DFT results

* Mo Σ5(310) GB with interstitial O (site 3) and with C and O substituting for Mo at the large- and small-volume sites, respectively: PET-MAD (a learned potential) segregation energy per defect -2.12 eV, boundary energy -4.83 J/m², excess volume 1.63 Å
* Σ5 twist (100) grain boundary in Cu, second form, with its roomy atom taken out, in a 2-fold cell: PET-MAD (a learned potential) segregation energy per defect -0.268 eV, boundary energy 1.28 J/m², excess volume 0.508 Å
* Σ13(510) grain boundary in copper with one carbon atom occupying interstice 1 and another replacing the host atom at the expanded site: r²SCAN (relaxing) segregation energy per defect -1.19 eV, boundary energy -0.224 J/m², excess volume 0.822 Å, specific resistance 0.6795 fΩ m²
* W Σ9(114) GB + B_i (site 1, 2× cell): r²SCAN (relaxing) segregation energy per defect -4.11 eV, boundary energy 1.11 J/m², excess volume 0.412 Å
* 4-fold supercell of the Σ11(113) grain boundary in copper with sulfur replacing the host atom at the most spacious site: PET-MAD (a learned potential) segregation energy per defect -0.201 eV, excess volume 0.477 Å
* (11-22) grain boundary in ruthenium with sulfur replacing the host atom at the more open site: PET-MAD (a learned potential) segregation energy per defect 0.221 eV, boundary energy 0.684 J/m², excess volume 0.739 Å
* 3-fold supercell of the Σ11(113) grain boundary in iridium with sulfur replacing the host atom at the most spacious site: PET-MAD (a learned potential, grain ang: 18, relaxed ang: 13) segregation energy per defect -0.437 eV, excess volume 0.555 Å
* Mo Σ3(111) GB + C_i (site 1, 3× cell): r²SCAN segregation energy per defect -2.42 eV, boundary energy 1.31 J/m², excess volume 0.347 Å, specific resistance 0.7812 fΩ m²
* a Σ9(221) grain boundary in Cu with O in hole 1 and O in hole 2 and O for its tight atom: r²SCAN segregation energy per defect -0.838 eV, boundary energy -1.24 J/m², excess volume 1.56 Å
* Cu Σ13(320) GB (2× supercell) with co-segregated C (interstitial site 2 and the loose substitutional site) and O (interstitial site 3): PET-MAD (a learned potential) segregation energy per defect -0.953 eV, excess volume 0.702 Å
* (11-23) grain boundary in Ru with interstitial O at site 3: PET-MAD (a learned potential) segregation energy per defect -1.75 eV, boundary energy 0.611 J/m², excess volume 0.418 Å
* Σ3(112) boundary in copper with S and O occupying interstitial voids 1 and 2, respectively, and an additional O substituting for Cu at the compressed site: PET-MAD (a learned potential) segregation energy per defect -0.556 eV, boundary energy -1.05 J/m², excess volume 2.08 Å